Computed values

| crystal | system | method | remark | E_seg vs. substitutional solute in bulk Ir (E_seg < 0: segregation favored) [eV] |
|---|---|---|---|---|
| tantalum impurity at the CSL Σ5 (210)[001] symmetric tilt boundary in fcc iridium | on the most open Ir site of the GB, 1 solute/0.83 nm² | r²SCAN | this method missed its lab check | -0.09 |